Compound & Symmetry & Theory & Mean electron effective mass [m_e] \\
\hline
CdAlSbSe & R3m & HSE06 & 0.13 \\